## AuCa3N (Pm-3m), -1.2% uniaxial strain along [001]
DFT-r2SCAN results
lowest q = 0 optical phonon frequency ν_opt (minus sign if imaginary): 72.70 cm⁻¹

## Ag10InSn (C2/m), +3% biaxial strain in the (001) plane
DFT-r2SCAN results
lowest q = 0 optical phonon frequency ν_opt (minus sign if imaginary): 29.88 cm⁻¹

## SrAg2Se2 (P-3m1)
MACE-MPA-0 (machine-learned potential) results
lowest q = 0 optical phonon frequency ν_opt (minus sign if imaginary): 49.70 cm⁻¹

## InNi4Gd (F-43m)
SevenNet-0 (machine-learned potential) results
lowest q = 0 optical phonon frequency ν_opt (minus sign if imaginary): 94.85 cm⁻¹

## AlSc4Mg3 (P4/mmm)
DFT-PBEsol results
lowest q = 0 optical phonon frequency ν_opt (minus sign if imaginary): 96.42 cm⁻¹
ρph(300 K) in the ab plane: 44.53 μΩ·cm
phonon contribution to the c-axis resistivity at room temperature: 64.76 μΩ·cm
electron-phonon coupling parameter: 0.321
electron mean free path at room temperature: 3.716 nm

## CsBrF6 (R-3m), +2.25% biaxial strain in the (11-20) plane
DFT-PBEsol results
remark: doubtful: the result may owe much to the strain of another method's geometry
lowest q = 0 optical phonon frequency ν_opt (minus sign if imaginary): -39.88 cm⁻¹

## PbZnF6 (R-3)
SOGGA results
lowest q = 0 optical phonon frequency ν_opt (minus sign if imaginary): 111.8 cm⁻¹

## Ni3C (R-3c), +2% biaxial strain in the (10-10) plane
DFT-PBEsol results
lowest q = 0 optical phonon frequency ν_opt (minus sign if imaginary): 128.6 cm⁻¹